Calculated properties

tetragonal MoSi2 (I4/mmm), free-standing 1.19 nm thick (101) film, 12 atomic layers, both faces Si-terminated and cut 0.99 Å above the next Mo layer, 300 K, current along [1-1-1] by PBEsol on rescaled r²SCAN geometries (remark: not checked against measurements) -> ballistic conductance per unit width at E − E_F = -0.2 eV 6.49 G₀/nm, ballistic conductance per unit width at E − E_F = -0.1 eV 6.76 G₀/nm, ballistic conductance per unit width at E − E_F = +0.1 eV 5.88 G₀/nm, ballistic conductance per unit width at E − E_F = +0.2 eV 4.71 G₀/nm
cubic Cu (Fm-3m), free-standing 1.14 nm thick (110) film, 9 atomic layers, 300 K, current along [1-10] by PBEsol on rescaled r²SCAN geometries (remark: not checked against measurements) -> ballistic conductance per unit width at E − E_F = -0.2 eV 17.2 G₀/nm, ballistic conductance per unit width at E − E_F = -0.1 eV 17.6 G₀/nm, ballistic conductance per unit width at E − E_F = +0.1 eV 17.1 G₀/nm, ballistic conductance per unit width at E − E_F = +0.2 eV 17.3 G₀/nm